At the r2SCAN with HSE06 band edges level, AlSi3 on amorphous Al2O3 (remark: a learned potential made the glass; doubtful) shows a hole Schottky barrier of 4.56 eV.
According to r2SCAN with HSE06 band edges, amorphous HfO$_2$ with a HfNb overlayer (remark: a learned potential made the glass; doubtful) has a hole Schottky barrier of 4.30 eV.
According to r2SCAN with HSE06 band edges, amorphous HfO$_2$ with a LaRu overlayer (remark: a learned potential made the glass; doubtful) has a hole Schottky barrier of 4.59 eV.
According to r2SCAN with HSE06 band edges, amorphous SiO$_2$ with an Al$_3$Ba overlayer (remark: a learned potential made the glass; doubtful) has a hole Schottky barrier of 6.27 eV.
At the r2SCAN with HSE06 band edges level, amorphous ZrO$_2$ with an AlPt overlayer (remark: a learned potential made the glass; doubtful) shows a hole Schottky barrier of 3.92 eV.
At the r2SCAN+rVV10 with HSE06 band edges level, 1L BiOCl on a NbN(100) electrode (remark: this method failed a lab check: a barrier's change between two contacts, against spectra) shows a hole Schottky barrier of 4.15 eV.
According to r2SCAN+rVV10 with HSE06 band edges, 1L PbI$_2$ on a Pt(111) electrode (remark: this method failed a lab check: a barrier's change between two contacts, against spectra) has a hole Schottky barrier of 2.05 eV.
According to r2SCAN with HSE06 band edges, PtV on amorphous ZrO2 (remark: a learned potential made the glass; doubtful) has a hole Schottky barrier of 3.61 eV.